## initially bare TiN(100), then modified (N replaced by O: 1.4 per nm²), recoil ejection of Ti from the surface, kick along the outward normal to the Ti atom, which has 4 Ti-N and 1 Ti-O bonds to the surface and lies 0.20 Å below the highest atom, 0.71 nm² cell at 0 K, one trajectory after a recoil of 8.854 eV
r2SCAN molecular dynamics results
surface-normal KE of Ti (t = 106.56 fs): 0.75 eV
surface-normal KE of Ti (t = 137.43 fs): 0.59 eV